* wurtzite ZnO [P63mc], Na on Zn's site next to a vacancy of O, charge -1, Cs symmetry: HSE06 at r²SCAN's lattice interatomic distance d_Na–O from the defect Na, averaged over 3 adjacent O atoms 2.171 Å